First-principles data

At the r2SCAN level, In₂Ir₂Mg [Immm, orthorhombic] shows a C11 of 203 GPa, a C12 of 97.2 GPa, a C13 of 105 GPa, a C22 of 276 GPa, a C23 of 92.5 GPa and a C33 of 199 GPa.
According to r2SCAN, Ba2IrN2 [I4/mmm] has a C11 of 96.0 GPa, a C12 of 44.7 GPa, a C13 of 36.4 GPa, a C33 of 147 GPa, a C44 of 20.2 GPa and a C66 of 42.1 GPa.